Computed values

Cr₅P₄I₄ (P3m1, no. 156), +3% biaxial strain in the (0001) plane, other dimensions held by DFT (PBEsol) => calculated energy band gap 0.00 eV
pyrite-type nickel diarsenide by DFT (PBE) => electronic DOS in a window of about ±0.4 eV centered on the Fermi energy 0.303 states/eV per atom, polycrystalline shear modulus in the Voigt-Reuss-Hill approximation 56.07 GPa, isotropic Young's modulus in the Voigt–Reuss–Hill (VRH) scheme 144.8 GPa, C11 238.6 GPa, C12 53.93 GPa, C44 39.69 GPa
Cd₃Bi₂S₂Cl₈ (C2/m, no. 12) by DFT (LDA) => θD from elastic constants 187.7 K
antifluorite dirubidium sulfide (Fm3̄m, no. 225) by DFT (r2SCAN) => calculated direct band gap 2.731 eV
NiAl₂ (P2₁/m, no. 11) by DFT (r2SCAN) => electronic DOS in a window of about ±0.2 eV centered on the Fermi energy 0.438 states/eV per atom
RuRh (C2/m) by DFT (PBEsol) => volume 13.4 Å³ per atom
tin(II) oxide (SnO), sheet, +1% uniaxial strain in its plane, at right angles to a shortest lattice vector by rSCAN (remark: doubtful: it relaxed to a cell whose proportions differ from the given one's by over 8%) => orientationally averaged effective hole mass (harmonic average) 1.107 mₑ, energy relative to the unstrained structure 0.084 meV/atom, uniaxial stress (tension positive) 0.058 N/m
t-elemental selenium, +0.8% biaxial strain in the (0001) plane by r²SCAN+D3(BJ) => electron effective mass m* 0.22 mₑ